Simulation summary

With GGA-PBEsol, we obtain for cubic TiCu$_2$Zn in Fm$\bar{3}$m, No. 225 a bulk modulus of 148 GPa. With r²SCAN, we obtain for trigonal LaInAlGe$_2$ in P3m1, No. 156 a bulk modulus of 66 GPa. Calculations on tetragonal Y$_2$AuCu in P4/mmm, No. 123 with HSE yield a bulk modulus of 79 GPa. With HSE, we obtain for tetragonal MoPt$_2$Au in P4/mmm, No. 123 a bulk modulus of 230 GPa. Calculations on tetragonal Cs$_4$Na$_4$Po$_3$Te in I4mm, No. 107 with GGA-PBEsol yield a bulk modulus of 15 GPa. With PET-MAD-S 1.6 (machine-learned potential), we obtain for cubic Cs$_2$SrCaCl$_6$ in Fm$\bar{3}$m, No. 225 a bulk modulus of 25 GPa. Calculations on trigonal Sc$_3$As$_2$S in P$\bar{3}$m1, No. 164 with PET-OMAD-S (machine-learned potential) yield a bulk modulus of 89 GPa. Calculations on V3Nb3Pt2 in Pmm2 with GGA-PBEsol yield a bulk modulus of 227 GPa. With LDA, we obtain for hexagonal BaCuSb in P$\bar{6}$m2, No. 187 a bulk modulus of 56 GPa. Calculations on tetragonal LaPd$_3$Si in P4mm, No. 99 with MACE-MPA-0 (machine-learned potential) yield a bulk modulus of 106 GPa. Calculations on PbSn4Se5 in R-3m with PET-OMat-S (machine-learned potential) yield a bulk modulus of 47 GPa. With GGA-PBEsol, we obtain for monoclinic CaZn$_2$PCl$_3$ in Pm, No. 6 a bulk modulus of 29 GPa.